tetragonal Al4PAs2Sb (P-42m), uniaxial strain ε = +2.4% along [110] by mBJ -> calculated smallest direct gap 1.240 eV